[r2SCAN] H interstitial in low-density amorphous InGaZnO4 (5.53 g/cm³) (remark: a learned potential made the glass; not checked against measurements; in r2SCAN it would probably ionise first at some sites): standard deviation over sites of the lowest single-hop barrier (charge -1, H moves among the metals) = 0.32 eV